Crystal & System & Functional & Remark & C_Q (e²qQ/h) of ¹⁷O [MHz] \\
\hline
a-InGaZnO4 at a low density of 5.53 g/cm³ & O atom (bonded to 2 In and 3 Zn at 1.98 to 2.32 Å), pristine structure from quench run 4 & LAK on r2SCAN geometries & such values missed their lab check; a learned potential made the glass & -1.48 \\